DFT results

| formula | symmetry | system | theory | remark | result |
|---|---|---|---|---|---|
| monoclinic HfO2 | P21/c | Al on Hf's site next to Nb on Hf's site, charge -1, spin 1/2, about C1 symmetry, nucleus: Al with 6 O at 1.85 to 2.11 Å, part of the defect, 3.77 Å from the atom with the most spin | HSE06 | - | ²⁷Al CQ -3.04 MHz; nuclear quadrupole coupling asymmetry η 0.64; spin density integrated over the atom's Voronoi cell 0.001 electrons |
| alpha-aluminum oxide | R3̄c | Ga(Al)-C(O), charge -1, spin 1/2, about C1 symmetry, nucleus: Al with 5 O at 1.88 to 2.05 Å and 1 C at 1.89 Å, 1.89 Å from the atom with the most spin | PBEsol on HSE06 geometries | - | ²⁷Al CQ -14.9 MHz; spin density integrated over the atom's Voronoi cell 0.015 electrons |
| wurtzite AlN | P63mc | W on Al's site, charge +2, spin 1/2, about Cs symmetry, nucleus: Al with 4 N at 1.86 to 1.94 Å, 3.08 Å from the atom with the most spin | HSE06 | - | ²⁷Al CQ 8.57 MHz; nuclear quadrupole coupling asymmetry η 0.52; spin density integrated over the atom's Voronoi cell 0.011 electrons; integrated s spin density inside the atomic PAW sphere 0.004 electrons; p-orbital spin population in the atom's PAW sphere 0.004 electrons; integrated d spin density inside the atomic PAW sphere 0.002 electrons |
| HfZrO4 | Pc | Al on Zr's site next to Si on Hf's site, polar orthorhombic phase, Hf and Zr in alternate (001) planes, charge 0, spin 1/2, about C1 symmetry, nucleus: Al with 6 O at 1.91 to 2.12 Å, part of the defect, 4.34 Å from the atom with the most spin | DD-PBE0 on HSE06 geometries | a lower, rearranged state exists | ²⁷Al CQ 3.28 MHz; spin density integrated over the atom's Voronoi cell 0.000 electrons |